Simulation summary

Cu₂HfNbSn₄ (space group P4mm, tetragonal) by DFT-r2SCAN → mean interband ε2 from 800 to 2500 nm 35
Ca3Ce2HfP6 (space group C2/m) by DFT-r2SCAN → volume 23.4 Å³ per atom
BaBi₃ (space group Cmcm, orthorhombic) by r²SCAN+rVV10 → colour CIELAB (L*) 82, colour CIELAB (a*) 0.00, colour CIELAB (b*) 12, colour CIELAB (C*) 12
ErS2 (space group P4/nmm) by DFT-r2SCAN → unscreened plasma energy of free electrons 5.57 eV, least unscreened plasma energy over polarisations 0.18 eV, lowest plasmon 2.59 eV, width of clear window above plasmon 0.00 eV, plasmonic quality −ε1/ε2 at 633 nm 0.62, sunlight absorbed by an opaque piece 44 %
Au₃InMg₄Sr₂ (space group P-4m2, tetragonal) by DFT-r2SCAN (remark: metallic, and in good metals electrons carry most of the heat) → bulk over shear modulus 4.55, longitudinal sound speed 3.13 km/s, transverse sound speed 1.29 km/s, mean sound speed 1.46 km/s, Debye temperature 150 K, minimum lattice thermal conductivity 0.38 W/(m K)
GaTi5S8 (space group Cm) by DFT-r2SCAN → states at the Fermi level 0.40 per eV per atom
La2CuGa (space group Pmmn) by DFT-r2SCAN → absorption of a small sphere in water (400 to 700 nm) 16 μm²/μm³, absorption of a small sphere in water (700 to 1350 nm) 3.7 μm²/μm³
AlCu₄GaScTi (space group P4/mmm, tetragonal) by DFT-r2SCAN → field gradient Vzz (Sc) 0.49 ×10²¹ V/m², field gradient's asymmetry (Sc) 0.00, quadrupole coupling size (Sc) 2.60 MHz, highest NQR line (Sc) 0.557 MHz, field gradient Vzz (Ti) -1.08 ×10²¹ V/m², field gradient's asymmetry (Ti) 0.00
CaCl₂EuH₂O₂ (space group P3m1, trigonal) by DFT-r2SCAN → mean Bader basin volume (Ca) 13.1 Å³, mean Bader basin volume (Eu) 19.4 Å³, mean Bader basin volume (O) 17.6 Å³, mean Bader basin volume (H) 2.5 Å³, mean Bader basin volume (Cl) 31.3 Å³
C₁₄H₂₀CuN₁₀O₈ (space group P-1, triclinic) by r²SCAN+rVV10 → energy above hull 385 meV/atom, cohesive energy 4.51 eV/atom, density 1.79 g/cm³
Ag₂BaSe₃SnTe (space group P1, triclinic) by r²SCAN+rVV10 → elastic constant (C11) 48.7 GPa, elastic constant (C12) 24.2 GPa, elastic constant (C13) 26.0 GPa, elastic constant (C22) 45.6 GPa, elastic constant (C23) 24.0 GPa, elastic constant (C33) 65.5 GPa
AsB₂La₃Rh₉ (space group P-3m1, trigonal) by DFT-r2SCAN → interband ε2 (0.5 eV) 9.1, interband ε2 (0.75 eV) 12, interband ε2 (1 eV) 17, interband ε2 (1.25 eV) 29, interband ε2 (1.5 eV) 35, interband ε2 (2 eV) 21